Simulation summary

Within DFT-PBEsol, LiYAuAl (F-43m) is found to have a min. optical phonon freq. at Γ (imag. as negative) of 142.4 cm-1 and a birefringence n∥ − n⊥ relative to the optic axis of 0.000. Within DFT-PBEsol, tetragonal Br₂Cl₄Cs₂Mn (No. 139) is found to have a min. optical phonon freq. at Γ (imag. as negative) of 43.28 cm-1. Within PET-MAD-S 1.6 (machine-learned potential), tetragonal Pb₂Ru (No. 140) (pressure: 6 GPa) is found to have a min. optical phonon freq. at Γ (imag. as negative) of 64.58 cm-1. trigonal ordered NbS₁.₂₅Se₀.₇₅ (No. 156) was studied in HSE06+D3(BJ), where its min. optical phonon freq. at Γ (imag. as negative) equals 13.56 cm-1. Within DFT-PBEsol, cubic GaRh₇ (No. 225) (uniaxial strain ε = +2.4% along [001]) is found to have a min. optical phonon freq. at Γ (imag. as negative) of 108.3 cm-1. Within DFT-PBEsol, V6AlSn (Amm2) is found to have a min. optical phonon freq. at Γ (imag. as negative) of 58.79 cm-1. Within PET-OMat-S (machine-learned potential), WRuCoCu (Pmmm) is found to have a min. optical phonon freq. at Γ (imag. as negative) of 93.82 cm-1. orthorhombic VZn₅ (No. 65) was studied in PET-OMat-S (machine-learned potential), where its min. optical phonon freq. at Γ (imag. as negative) equals 117.0 cm-1. Within DFT-PBEsol, rhombohedral Br₆MgNa₂Sn (No. 146) is found to have a min. optical phonon freq. at Γ (imag. as negative) of 48.21 cm-1, a mean clamped-ion dielectric constant of 3.984, an orientationally averaged refractive index in the long-wavelength limit of 1.996 and a birefringence n∥ − n⊥ relative to the optic axis of 0.016. Within DFT (r2SCAN), orthorhombic Al₃AsNP (No. 44) (pressure: 2.5 GPa) is found to have a min. optical phonon freq. at Γ (imag. as negative) of 109.5 cm-1, an average lattice thermal conductivity at 300 K of 27.79 W m-1 K-1 and an isotopically pure lattice thermal conductivity κ_pure at 300 K, averaged over x, y and z of 27.79 W m-1 K-1. orthorhombic CNTi₃W (No. 38) was studied in PET-MAD-S 1.6 (machine-learned potential), where its min. optical phonon freq. at Γ (imag. as negative) equals 88.91 cm-1. Within DFT (r2SCAN), tetragonal ClInO₃Sr₂ (No. 129) (in the unit cell of Ba₂InO₃Cl) is found to have a min. optical phonon freq. at Γ (imag. as negative) of -76.90 cm-1, a mean clamped-ion dielectric constant of 3.409, an orientationally averaged refractive index in the long-wavelength limit of 1.847 and a birefringence n∥ − n⊥ relative to the optic axis of -0.056. Within DFT-PBEsol, orthorhombic AgC₂N₃ (silver dicyanamide) (No. 62) (uniaxial strain ε = -1% along [001]) is found to have a min. optical phonon freq. at Γ (imag. as negative) of -34.16 cm-1, a mean clamped-ion dielectric constant of 3.681 and an orientationally averaged refractive index in the long-wavelength limit of 1.919. Within SevenNet-l3i5 (machine-learned potential), monoclinic Ba₂SiS₄ (barium thiosilicate) (No. 11) (in the unit cell of Sr₂SiS₄) is found to have a min. optical phonon freq. at Γ (imag. as negative) of 55.51 cm-1. trigonal Y₂Se₃ (yttrium(III) selenide) (No. 164) was studied in DFT (LDA), where its min. optical phonon freq. at Γ (imag. as negative) equals 79.25 cm-1. orthorhombic Al₄InP₃Se₃ (No. 25) was studied in r²SCAN+D3(BJ)-ATM, where its min. optical phonon freq. at Γ (imag. as negative) equals 51.19 cm-1, its mean clamped-ion dielectric constant equals 6.609 and its orientationally averaged refractive index in the long-wavelength limit equals 2.571.